DFT results

With r2SCAN+rVV10, we obtain for the (100) V3SrO8 surface in C2/m (12.9 Å thin film) (remark: doubtful: it includes the strain energy of another functional's geometry) a surface energy γ of 1.24 J/m².

With HSE06, we obtain for the (101) PtRu4Sc5 surface in P4/mmm (12.5 Å thin film) (remark: doubtful: it includes the strain energy of another functional's geometry) a surface energy γ of 2.31 J/m².

Calculations on the (010) Sn2Au3Pd2 surface in C2/m (7.0 Å thin film) with HSE06 (remark: doubtful: it includes the strain energy of another functional's geometry) yield a surface energy γ of 0.97 J/m².

Calculations on the (110) Al2CuRu surface in Fm-3m (10.5 Å thin film) with MACE-MPA-0 (machine-learned potential) yield a surface energy γ of 1.40 J/m².